DFT results

ωB97X-D3(BJ) run on gaseous BiI3⁺, doublet, rearranged, cation of: bismuth triiodide finished: ZPE = 0.049 eV
r²SCAN run on zinc at the coincidence-lattice interface of copper (111) with the (0001) face of β-phase Si₃N₄, one solute per 0.50 nm² of interface, lattice-matched at 9:1 surface cells with a 0° twist, mismatch strain of -0.3% and -0.3% taken up by Si₃N₄ (remark: not checked against measurements; an idealized interface, with no sites tried inside the Si3N4; the conductor would break within itself first; the fracture surfaces are metastable) finished: E_seg,FS (solute, bulk Cu substitutional site to Cu fracture surface, negative if bound) = -0.32 eV
r²SCAN run on zinc-blende GaP in F-43m, Ge on Ga's site (remark: this charge state isn't settled) finished: Ge–P nearest-neighbour bond length for charge 0 = 2.40 angstrom, displacement of Ge from the lattice site in charge state 0 = 0.09 angstrom
r²SCAN run on amorphous oxide with a metal composition of In:Ga:Zn = 2:1:1, O atom (bonded to 1 In and 2 Ga; 2.92 Å from the defect) at interstitial H (charge -1; as H on metal; nearest metals Zn at 1.6 Å, In at 2.1 Å, Ga at 2.7 Å, Zn at 2.8 Å and In at 3.2 Å) (remark: such values missed their lab check; a learned potential made the glass; usually not the lowest form at this charge) finished: ¹⁷O C_Q = 5.67 MHz, EFG tensor asymmetry = 0.42